Compound  Method  Hirshfeld charge of V in the first reactant [e]  d(B–Cl) of the reacting bond in the second reactant [Å]  Second-reactant Mayer bond order for the B–Cl bond that undergoes reaction  Hirshfeld charge of the boron atom in the second reactant [e]
addition channel of the gas-phase VOCl₃ + BCl₃ reaction leading to V(BCl₂O)Cl₄  ωB97X-D3(BJ)  0.45  1.74  1.33  0.16